Calculated properties

| Compound | Space group | System | Method | Remark | Vacuum work function [eV] |
|---|---|---|---|---|---|
| Nb3VN4 (niobium vanadium nitride) | No. 156 | (11-20) slab, slab thickness = 7.8 Å | r2SCAN+SOC | - | 3.81 |
| Pd-Ga-Al compound Pd2Ga2Al | No. 164 | (10-10) slab, slab thickness = 11.0 Å | r2SCAN meta-GGA | - | 4.67 |
| Ti-Ta-Mo-Ir compound TiTaMoIr | No. 216 | (110) slab, slab thickness = 4.4 Å | r2SCAN+SOC | - | 4.41 |
| Mg-Hf-Au compound Mg3HfAu4 | No. 123 | (110) slab, slab thickness = 4.6 Å | HSE06 hybrid DFT | - | 3.89 |
| Ag3 Si1 Te4 (110) | No. 31 | slab thickness = 11.3 Å | DFT-LDA | - | 5.19 |
| TaH2 (tantalum hydride) | - | (111)-cut slab, t ≈ 10 Å, outermost H atoms replaced with N | HSE12 | - | 5.07 |
| Zn-Al compound ZnAl | No. 123 | (110) slab, slab thickness = 11.9 Å | DFT (PBEsol) | - | 4.49 |
| Ru2CuAl3 | P4/nmm | (100) surface, 6.3 Å film | DFT (PBEsol) | - | 4.88 |
| Ni-Cu-Zn compound Ni4Cu3Zn | No. 139 | (100) slab, slab thickness = 9.9 Å | r2SCAN+rVV10 | doubtful: the cells may be in different spin or electronic states, so their differences needn't come from the stated change | 5.06 |
| Zr-Ga-Al compound Zr6Ga2Al | No. 189 | (10-10) slab, slab thickness = 6.5 Å | r2SCAN+SOC | - | 3.58 |
| Ti-Co-Cu compound Ti5Co4Cu | No. 123 | (110) slab, slab thickness = 6.2 Å | DFT (PBEsol) | - | 4.11 |
| MgScZr | P4/nmm | (001) surface, 13.4 Å film | HISS | - | 3.09 |
| Nb3S4 (niobium sulfide) | No. 164 | isolated sheet, 1 layer thick | vdW-DF3-opt2 | - | 5.91 |
| Ca-Ga-Al compound CaGa3Al | No. 107 | (100) slab, slab thickness = 8.6 Å | LDA+SOC | - | 4.15 |
| Rh2B (rhodium boride) | No. 58 | (001) slab, slab thickness = 6.3 Å | rev-vdW-DF2 | - | 5.25 |
| Ti-Ag-Zn compound Ti4AgZn | No. 123 | (110) slab, slab thickness = 4.2 Å | BEEF-vdW | - | 4.20 |